Calculated properties

Task: estimate the harmonic transition-state theory on RPBE//rev-vdW-DF2 result for CH3C(CH)C(CH2)CH3* dissociation to CH3C(CH)C(CH)CH3* + H* at the (10-11) surface of ruthenium.
Answer: log10 of the forward rate constant in s⁻¹ (200 °C) 10.8, log10 of the forward rate constant in s⁻¹ (300 °C) 11.2, log10 of the forward rate constant in s⁻¹ (400 °C) 11.5 and log10 of the backward rate constant in s⁻¹ (300 °C, per site at unit coverages) 5.7

Q: What does harmonic transition-state theory on optB88-vdW//rev-vdW-DF2 give for the reaction Hf(CH2)* → Hf* + CH2* on Hf/N-terminated HfN(100) (remark: the same calculation in rev-vdW-DF2 missed its lab check on barriers; the program warned about an electronic state)?
A: The log10 of the forward rate constant in s⁻¹ (200 °C) is -8.0, the log10 of the forward rate constant in s⁻¹ (300 °C) is -4.4, the log10 of the forward rate constant in s⁻¹ (400 °C) is -1.9 and the log10 of the backward rate constant in s⁻¹ (300 °C, per site at unit coverages) is 8.9.

Task: estimate the harmonic transition-state theory on RPBE//rev-vdW-DF2 result for OCH(O)NCHO* dissociation to OCHNCHO* + O* at the (111) surface of copper.
Answer: log10 of the forward rate constant in s⁻¹ (200 °C) 9.7, log10 of the forward rate constant in s⁻¹ (300 °C) 10.3, log10 of the forward rate constant in s⁻¹ (400 °C) 10.7 and log10 of the backward rate constant in s⁻¹ (300 °C, per site at unit coverages) 3.6

Task: estimate the harmonic transition-state theory on RPBE//rev-vdW-DF2 result for SiH3Cl* dissociation into SiH2Cl* and H* on the Si-terminated C49-TiSi2(021) surface (a < c < b) (remark: the saddle has no imaginary mode on a rigid slab; the reactant is unbound in this method, so this means little).
Answer: log10 of the forward rate constant in s⁻¹ (200 °C) 10.4, log10 of the forward rate constant in s⁻¹ (300 °C) 10.7 and log10 of the forward rate constant in s⁻¹ (400 °C) 11.0

Task: estimate the harmonic transition-state theory on RPBE//rev-vdW-DF2 result for the reaction MoH2(EtCp)2* + O* → MoH2(cyclo[C(CHCH3)CHCHCHCH])(EtCp)* + OH* on Mo(110).
Answer: log10 of the forward rate constant in s⁻¹ (200 °C, per site at unit coverages) -4.4, log10 of the forward rate constant in s⁻¹ (300 °C, per site at unit coverages) -1.5, log10 of the forward rate constant in s⁻¹ (400 °C, per site at unit coverages) 0.6 and log10 of the backward rate constant in s⁻¹ (300 °C, per site at unit coverages) 6.2

Task: estimate the harmonic transition-state theory on rev-vdW-DF2 result for the reaction Ru(acac)(CO)* → Ru(acac)* + CO* on Ru/Si-terminated CsCl-type RuSi(110) (acac: acetylacetonate) (remark: this method missed its lab check on barriers).
Answer: log10 of the forward rate constant in s⁻¹ (200 °C) 4.2, log10 of the forward rate constant in s⁻¹ (300 °C) 5.9, log10 of the forward rate constant in s⁻¹ (400 °C) 7.0 and log10 of the backward rate constant in s⁻¹ (300 °C, per site at unit coverages) 9.0

Task: estimate the harmonic transition-state theory on rev-vdW-DF2 result for the reaction CCHCHCCHCHCH2CO* + O* → CCHCHCCHCHCHCO* + OH* on Rh(211) (remark: this method missed its lab check on barriers).
Answer: log10 of the forward rate constant in s⁻¹ (200 °C, per site at unit coverages) -0.5, log10 of the forward rate constant in s⁻¹ (300 °C, per site at unit coverages) 1.9, log10 of the forward rate constant in s⁻¹ (400 °C, per site at unit coverages) 3.6 and log10 of the backward rate constant in s⁻¹ (300 °C, per site at unit coverages) -0.2

Q: What does harmonic transition-state theory on rev-vdW-DF2 give for the splitting of surface-bound Mo(NH3)Cl3 into surface-bound Mo(NH2)Cl3 and one hydrogen adatom on the (001) face of beta-Mo2N terminated by molybdenum and nitrogen (remark: this method missed its lab check on barriers)?
A: The log10 of the forward rate constant in s⁻¹ (200 °C) is 4.8, the log10 of the forward rate constant in s⁻¹ (300 °C) is 6.0, the log10 of the forward rate constant in s⁻¹ (400 °C) is 7.0 and the log10 of the backward rate constant in s⁻¹ (300 °C, per site at unit coverages) is -1.5.

Q: What does harmonic transition-state theory on RPBE//rev-vdW-DF2 give for H transfer from adsorbed cyclo[CH2CH2CH2CHCH] to the Si-terminated PtSi(011) surface (indexed with b < a < c) to form adsorbed cyclo[CH2CH2CHCHCH] (remark: no saddle, as the path falls straight to the products)?
A: The log10 of the forward rate constant in s⁻¹ (200 °C) is 2.1, the log10 of the forward rate constant in s⁻¹ (300 °C) is 4.1, the log10 of the forward rate constant in s⁻¹ (400 °C) is 5.4, the log10 of the backward rate constant in s⁻¹ (300 °C, per site at unit coverages) is 3.8 and the log10 of the reaction probability per collision from the gas (300 °C) is -6.6.

Task: estimate the harmonic transition-state theory on optB88-vdW//rev-vdW-DF2 result for the fragmentation of adsorbed CCCCC into CCC and C2 adspecies on Si-terminated t-MoSi2(112) (remark: the same calculation in rev-vdW-DF2 missed its lab check on barriers; the surface itself rearranges).
Answer: log10 of the forward rate constant in s⁻¹ (200 °C) -6.9, log10 of the forward rate constant in s⁻¹ (300 °C) -3.3, log10 of the forward rate constant in s⁻¹ (400 °C) -0.8 and log10 of the backward rate constant in s⁻¹ (300 °C, per site at unit coverages) 1.7

Q: What does harmonic transition-state theory on RPBE//rev-vdW-DF2 give for the formation of CH3CH(CH3)CH3* and Al* from Al(CH3CH(CH2)CH3)* and H* on the Al/Co-terminated (110) surface of CoAl?
A: The log10 of the forward rate constant in s⁻¹ (200 °C, per site at unit coverages) is -8.7, the log10 of the forward rate constant in s⁻¹ (300 °C, per site at unit coverages) is -4.9, the log10 of the forward rate constant in s⁻¹ (400 °C, per site at unit coverages) is -2.3 and the log10 of the backward rate constant in s⁻¹ (300 °C, per site at unit coverages) is 4.1.

Q: What does harmonic transition-state theory on r2SCAN+rVV10//rev-vdW-DF2 give for C2H5* dissociation to C2H4* + H* at the (211) surface of iridium (remark: the same calculation in rev-vdW-DF2 missed its lab check on barriers)?
A: The log10 of the forward rate constant in s⁻¹ (200 °C) is 10.3, the log10 of the forward rate constant in s⁻¹ (300 °C) is 10.8, the log10 of the forward rate constant in s⁻¹ (400 °C) is 11.1 and the log10 of the backward rate constant in s⁻¹ (300 °C, per site at unit coverages) is 3.7.

Task: estimate the harmonic transition-state theory on optB88-vdW//rev-vdW-DF2 result for Sc(C2H5)Cl2* + H* → ScCl2* + C2H6* on Al3Sc(111) (Al/Sc termination) (remark: the same calculation in rev-vdW-DF2 missed its lab check on barriers).
Answer: log10 of the forward rate constant in s⁻¹ (200 °C, per site at unit coverages) -0.2, log10 of the forward rate constant in s⁻¹ (300 °C, per site at unit coverages) 2.2, log10 of the forward rate constant in s⁻¹ (400 °C, per site at unit coverages) 4.0 and log10 of the backward rate constant in s⁻¹ (300 °C, per site at unit coverages) 2.4

Q: What does harmonic transition-state theory on rev-vdW-DF2 give for the reaction Ta(NH2)Cp(CO)* → Ta(NH2)(Cp)* + CO* on N-terminated ε-TaN(10-11) (remark: this method missed its lab check on barriers)?
A: The log10 of the forward rate constant in s⁻¹ (200 °C) is -4.1, the log10 of the forward rate constant in s⁻¹ (300 °C) is -1.1, the log10 of the forward rate constant in s⁻¹ (400 °C) is 1.1 and the log10 of the backward rate constant in s⁻¹ (300 °C, per site at unit coverages) is 5.1.

Task: estimate the harmonic transition-state theory on rev-vdW-DF2 result for the reaction Ni(acac)2* → Ni(CH3C(O)CC(CH3)O)(acac)* + H* on Al/Ni-terminated NiAl(110) precovered with 7.3 CH3 per nm² (1.64 nm² cell, acac: acetylacetonate) (remark: this method missed its lab check on clean surfaces' barriers; may be too fast, as any rise to the separated fragments isn't counted).
Answer: log10 of the forward rate constant in s⁻¹ (200 °C) -9.8, log10 of the forward rate constant in s⁻¹ (300 °C) -6.2, log10 of the forward rate constant in s⁻¹ (400 °C) -3.6 and log10 of the reaction probability per collision from the gas (300 °C, if the layer doesn't block it) -17.5

Task: estimate the harmonic transition-state theory on optB88-vdW//rev-vdW-DF2 result for HBr* dissociation to Br* and H* on the W(110) surface (remark: the same calculation in rev-vdW-DF2 missed its lab check on barriers; the saddle is mainly another motion than the bond's breaking).
Answer: log10 of the forward rate constant in s⁻¹ (200 °C) 11.9, log10 of the forward rate constant in s⁻¹ (300 °C) 11.9, log10 of the forward rate constant in s⁻¹ (400 °C) 12.0, log10 of the backward rate constant in s⁻¹ (300 °C, per site at unit coverages) -8.2 and log10 of the reaction probability per collision from the gas (300 °C) 0.0